Computed values

We ran r2SCAN + Boltzmann transport with a constant mean free path on La$_6$Ge$_3$I$_5$ (space group No. 12) (r2SCAN structure, axes b < c < a) (remark: this method missed its lab check; without dispersion, so weakly bound layers or chains may lie too far apart; so anisotropic that a polycrystal's value can lie far from the mean) and found that its ordinary R$_H$ at 295 K (low-field limit, directional average, negative if electron-like) is -24.3 ×10⁻¹⁰ m³/C.
When La$_2$Rh$_3$Si$_5$ (space group No. 72) (r2SCAN structure, axes c < a < b) is calculated with HSE06 + Boltzmann transport with a constant relaxation time (remark: the same calculation in r2SCAN missed its lab check on Hall coefficients for a constant mean free path), the ordinary Hall coefficient R$_0$ at 295 K in a weak field parallel to a (negative for electron-like carriers) is -1.92 ×10⁻¹⁰ m³/C, the ordinary low-field Hall coefficient R$_H$ for B ∥ b at 295 K (negative for electrons) is -4.85 ×10⁻¹⁰ m³/C, the low-field ordinary Hall coefficient R$_H$ at 295 K for B ∥ c is -0.956 ×10⁻¹⁰ m³/C and the ordinary R$_H$ at 295 K (low-field limit, directional average, negative if electron-like) is -2.58 ×10⁻¹⁰ m³/C.
We ran PBEsol + Boltzmann transport with a constant relaxation time on Y$_3$AlC$_3$ (space group No. 51) (r2SCAN structure, axes b < a < c) (remark: the same calculation in r2SCAN missed its lab check on Hall coefficients for a constant mean free path; without dispersion, so weakly bound layers or chains may lie too far apart; the mean Hall coefficient's sign depends on the scattering that is assumed; so anisotropic that a polycrystal's value can lie far from the mean) and found that its ordinary Hall coefficient R$_0$ at 295 K in a weak field parallel to a (negative for electron-like carriers) is -0.242 ×10⁻¹⁰ m³/C, its ordinary low-field Hall coefficient R$_H$ for B ∥ b at 295 K (negative for electrons) is -7.30 ×10⁻¹⁰ m³/C, its low-field ordinary Hall coefficient R$_H$ at 295 K for B ∥ c is -0.037 ×10⁻¹⁰ m³/C and its ordinary R$_H$ at 295 K (low-field limit, directional average, negative if electron-like) is -2.53 ×10⁻¹⁰ m³/C.
We ran PBEsol + Boltzmann transport with a constant mean free path on CaIr$_3$Si$_7$ (space group No. 167) (r2SCAN structure) (remark: the same calculation in r2SCAN missed its lab check) and found that its ordinary Hall coefficient R$_0$ at 295 K in a weak field parallel to a (negative for electron-like carriers) is 2.62 ×10⁻¹⁰ m³/C, its low-field ordinary Hall coefficient R$_H$ at 295 K for B ∥ c is 7.37 ×10⁻¹⁰ m³/C and its ordinary R$_H$ at 295 K (low-field limit, directional average, negative if electron-like) is 4.21 ×10⁻¹⁰ m³/C.
We ran HSE06 + Boltzmann transport with a constant mean free path on La$_4$C$_2$Cl$_5$ (space group No. 71) (r2SCAN structure, axes a < b < c) (remark: the same calculation in r2SCAN missed its lab check; without dispersion, so weakly bound layers or chains may lie too far apart; a component's sign depends on the scattering that is assumed; may not be converged; so anisotropic that a polycrystal's value can lie far from the mean; numerically unsure, as it hardly conducts in one direction) and found that its ordinary Hall coefficient R$_0$ at 295 K in a weak field parallel to a (negative for electron-like carriers) is 41.3 ×10⁻¹⁰ m³/C, its ordinary low-field Hall coefficient R$_H$ for B ∥ b at 295 K (negative for electrons) is -34.9 ×10⁻¹⁰ m³/C, its low-field ordinary Hall coefficient R$_H$ at 295 K for B ∥ c is -13.2 ×10⁻¹⁰ m³/C and its ordinary R$_H$ at 295 K (low-field limit, directional average, negative if electron-like) is -2.25 ×10⁻¹⁰ m³/C.
When Li2PtIn (space group F-43m) (r2SCAN structure) is calculated with PBEsol + Boltzmann transport with a constant mean free path (remark: the same calculation in r2SCAN missed its lab check; the mean Hall coefficient's sign depends on the scattering that is assumed), the low-field Hall coefficient R$_0$ at T = 295 K is -0.207 ×10⁻¹⁰ m³/C.
We ran r2SCAN + Boltzmann transport with a constant mean free path on Sc5Sn3 (space group P63/mcm) (r2SCAN structure) (remark: this method missed its lab check; a component's sign depends on the scattering that is assumed) and found that its ordinary Hall coefficient R$_0$ at 295 K in a weak field parallel to a (negative for electron-like carriers) is -5.35 ×10⁻¹⁰ m³/C, its low-field ordinary Hall coefficient R$_H$ at 295 K for B ∥ c is -4.53 ×10⁻¹⁰ m³/C and its ordinary R$_H$ at 295 K (low-field limit, directional average, negative if electron-like) is -5.07 ×10⁻¹⁰ m³/C.
We ran HSE06 + Boltzmann transport with a constant relaxation time on Nb$_5$N$_6$ (space group No. 193) (r2SCAN structure) (remark: the same calculation in r2SCAN missed its lab check on Hall coefficients for a constant mean free path; a component's sign depends on the scattering that is assumed) and found that its ordinary Hall coefficient R$_0$ at 295 K in a weak field parallel to a (negative for electron-like carriers) is -7.69 ×10⁻¹⁰ m³/C, its low-field ordinary Hall coefficient R$_H$ at 295 K for B ∥ c is -0.268 ×10⁻¹⁰ m³/C and its ordinary R$_H$ at 295 K (low-field limit, directional average, negative if electron-like) is -5.22 ×10⁻¹⁰ m³/C.
We ran r2SCAN + spin-orbit coupling + Boltzmann transport with a constant mean free path on shandite-type Pd$_3$Pb$_2$Se$_2$ (r2SCAN structure) (remark: the same calculation in r2SCAN missed its lab check; the mean Hall coefficient's sign depends on the scattering that is assumed) and found that its ordinary Hall coefficient R$_0$ at 295 K in a weak field parallel to a (negative for electron-like carriers) is -4.06 ×10⁻¹⁰ m³/C, its low-field ordinary Hall coefficient R$_H$ at 295 K for B ∥ c is 13.3 ×10⁻¹⁰ m³/C and its ordinary R$_H$ at 295 K (low-field limit, directional average, negative if electron-like) is 1.73 ×10⁻¹⁰ m³/C.
When skutterudite LaRu$_4$Sb$_{12}$ (r2SCAN structure) is calculated with HSE06 + Boltzmann transport with a constant mean free path (remark: the same calculation in r2SCAN missed its lab check), the low-field Hall coefficient R$_0$ at T = 295 K is 12.2 ×10⁻¹⁰ m³/C.
When cubic Laves phase CaPd$_2$ (r2SCAN structure) is calculated with HSE06 + Boltzmann transport with a constant relaxation time (remark: the same calculation in r2SCAN missed its lab check on Hall coefficients for a constant mean free path), the low-field Hall coefficient R$_0$ at T = 295 K is -1.79 ×10⁻¹⁰ m³/C.
When Ni$_{13}$Ga$_9$ (space group No. 12) (r2SCAN structure, axes b < c < a) is calculated with r2SCAN + Boltzmann transport with a constant mean free path (remark: this method missed its lab check; the bands' parts of the mean Hall coefficient nearly cancel, so unequal scattering could change even its sign), the ordinary R$_H$ at 295 K (low-field limit, directional average, negative if electron-like) is -0.366 ×10⁻¹⁰ m³/C.
When B2 YAu (space group Pm-3m) (r2SCAN structure) is calculated with r2SCAN + spin-orbit coupling + Boltzmann transport with a constant mean free path (remark: the same calculation in r2SCAN missed its lab check), the low-field Hall coefficient R$_0$ at T = 295 K is 0.161 ×10⁻¹⁰ m³/C.
When CsCl-type LaZn (space group Pm-3m) (r2SCAN structure) is calculated with r2SCAN + spin-orbit coupling + Boltzmann transport with a constant relaxation time (remark: the same calculation in r2SCAN missed its lab check on Hall coefficients for a constant mean free path; the lattice has imaginary phonons at 295 K in one or more functionals), the low-field Hall coefficient R$_0$ at T = 295 K is -2.82 ×10⁻¹⁰ m³/C.
When C14 Laves phase ZrRe$_2$ (r2SCAN structure) is calculated with LAK + Boltzmann transport with a constant mean free path (remark: the same calculation in r2SCAN missed its lab check), the ordinary Hall coefficient R$_0$ at 295 K in a weak field parallel to a (negative for electron-like carriers) is -0.758 ×10⁻¹⁰ m³/C, the low-field ordinary Hall coefficient R$_H$ at 295 K for B ∥ c is 3.27 ×10⁻¹⁰ m³/C and the ordinary R$_H$ at 295 K (low-field limit, directional average, negative if electron-like) is 0.586 ×10⁻¹⁰ m³/C.
We ran LAK + Boltzmann transport with a constant mean free path on A15 Nb$_3$Te (r2SCAN structure) (remark: the same calculation in r2SCAN missed its lab check) and found that its low-field Hall coefficient R$_0$ at T = 295 K is -3.13 ×10⁻¹⁰ m³/C.
We ran RPBE + Boltzmann transport with electron-phonon scattering on PdBi (space group P63/mmc) (remark: the same calculation in r2SCAN missed its lab check on Hall coefficients for a constant mean free path) and found that its ordinary Hall coefficient R$_0$ at 295 K in a weak field parallel to a (negative for electron-like carriers) is -1.10 ×10⁻¹⁰ m³/C, its low-field ordinary Hall coefficient R$_H$ at 295 K for B ∥ c is -2.03 ×10⁻¹⁰ m³/C, its ordinary R$_H$ at 295 K (low-field limit, directional average, negative if electron-like) is -1.41 ×10⁻¹⁰ m³/C and its 295 K Hall mobility calculated from directional means (phonon scattering only) is 11 cm² V⁻¹ s⁻¹.
When Pt$_9$Cu$_3$B$_5$ (space group No. 189) (r2SCAN structure) is calculated with r2SCAN + Boltzmann transport with a constant mean free path (remark: this method missed its lab check; the mean Hall coefficient's sign depends on the scattering that is assumed; the bands' parts of the mean Hall coefficient nearly cancel, so unequal scattering could change even its sign; so anisotropic that a polycrystal's value can lie far from the mean), the ordinary Hall coefficient R$_0$ at 295 K in a weak field parallel to a (negative for electron-like carriers) is -7.26 ×10⁻¹⁰ m³/C, the low-field ordinary Hall coefficient R$_H$ at 295 K for B ∥ c is 6.30 ×10⁻¹⁰ m³/C and the ordinary R$_H$ at 295 K (low-field limit, directional average, negative if electron-like) is -2.74 ×10⁻¹⁰ m³/C.
We ran HSE06 + Boltzmann transport with a constant relaxation time on Li$_2$Ni$_{12}$P$_7$ (space group No. 174) (r2SCAN structure) (remark: the same calculation in r2SCAN missed its lab check on Hall coefficients for a constant mean free path; a component's sign depends on the scattering that is assumed; so anisotropic that a polycrystal's value can lie far from the mean) and found that its ordinary Hall coefficient R$_0$ at 295 K in a weak field parallel to a (negative for electron-like carriers) is 5.40 ×10⁻¹⁰ m³/C, its low-field ordinary Hall coefficient R$_H$ at 295 K for B ∥ c is -1.87 ×10⁻¹⁰ m³/C and its ordinary R$_H$ at 295 K (low-field limit, directional average, negative if electron-like) is 2.97 ×10⁻¹⁰ m³/C.
We ran LAK + Boltzmann transport with a constant relaxation time on LiRuGa$_2$ (space group No. 225) (r2SCAN structure) (remark: the same calculation in r2SCAN missed its lab check on Hall coefficients for a constant mean free path; the mean Hall coefficient's sign depends on the scattering that is assumed) and found that its low-field Hall coefficient R$_0$ at T = 295 K is 0.532 ×10⁻¹⁰ m³/C.
We ran r2SCAN + Boltzmann transport with a constant relaxation time on L10 silver antimony telluride (r2SCAN structure) (remark: this method missed its lab check on Hall coefficients for a constant mean free path; without dispersion, so weakly bound layers or chains may lie too far apart; the lattice has imaginary phonons at 295 K in one or more functionals; the mean Hall coefficient's sign depends on the scattering that is assumed; may not be converged) and found that its ordinary Hall coefficient R$_0$ at 295 K in a weak field parallel to a (negative for electron-like carriers) is -1.35 ×10⁻¹⁰ m³/C, its low-field ordinary Hall coefficient R$_H$ at 295 K for B ∥ c is -1.14 ×10⁻¹⁰ m³/C and its ordinary R$_H$ at 295 K (low-field limit, directional average, negative if electron-like) is -1.28 ×10⁻¹⁰ m³/C.
When YNiGa$_2$ (space group No. 63) (r2SCAN structure, axes a < c < b) is calculated with LAK + Boltzmann transport with a constant mean free path (remark: the same calculation in r2SCAN missed its lab check; so anisotropic that a polycrystal's value can lie far from the mean), the ordinary Hall coefficient R$_0$ at 295 K in a weak field parallel to a (negative for electron-like carriers) is 0.179 ×10⁻¹⁰ m³/C, the ordinary low-field Hall coefficient R$_H$ for B ∥ b at 295 K (negative for electrons) is 4.44 ×10⁻¹⁰ m³/C, the low-field ordinary Hall coefficient R$_H$ at 295 K for B ∥ c is 2.71 ×10⁻¹⁰ m³/C and the ordinary R$_H$ at 295 K (low-field limit, directional average, negative if electron-like) is 2.44 ×10⁻¹⁰ m³/C.
We ran r2SCAN + spin-orbit coupling + Boltzmann transport with a constant mean free path on SrAlSi (space group P-6m2) (r2SCAN structure) (remark: the same calculation in r2SCAN missed its lab check; the mean Hall coefficient's sign depends on the scattering that is assumed) and found that its ordinary Hall coefficient R$_0$ at 295 K in a weak field parallel to a (negative for electron-like carriers) is 0.511 ×10⁻¹⁰ m³/C, its low-field ordinary Hall coefficient R$_H$ at 295 K for B ∥ c is -2.67 ×10⁻¹⁰ m³/C and its ordinary R$_H$ at 295 K (low-field limit, directional average, negative if electron-like) is -0.551 ×10⁻¹⁰ m³/C.
When HfCuGe2 (space group P4/nmm) (r2SCAN structure) is calculated with r2SCAN + Boltzmann transport with a constant mean free path (remark: this method missed its lab check), the ordinary Hall coefficient R$_0$ at 295 K in a weak field parallel to a (negative for electron-like carriers) is 5.64 ×10⁻¹⁰ m³/C, the low-field ordinary Hall coefficient R$_H$ at 295 K for B ∥ c is 2.13 ×10⁻¹⁰ m³/C and the ordinary R$_H$ at 295 K (low-field limit, directional average, negative if electron-like) is 4.47 ×10⁻¹⁰ m³/C.